First-principles data

Formula & Symmetry & Case & Functional & Result \\
\hline
Mg2H13B3 & #155 & start: r²SCAN & G0W0@r2SCAN & minimum direct G0W0 band gap (r2SCAN starting point) 10.06 eV; direct QP gap minus fundamental QP gap (G_0W_0 from r2SCAN) 0.57 eV \\
LiRuO3 & R3c & double counting: following, kelvin: 600 & PBEsol+DMFT at 600 K & smaller of the magnetic-ion shares of the valence and conduction band edge states in DMFT, taken as 0 when no gap exists or a wide band sets it 0.0 % \\
Ba3Al2C12 & P-6m2 & - & r2SCAN+rVV10 & net spin moment 0.00 μB per atom \\
Sc2CuAl3 & P63/mmc & - & DFT (r2SCAN) & formation energy per atom -0.51 eV/atom \\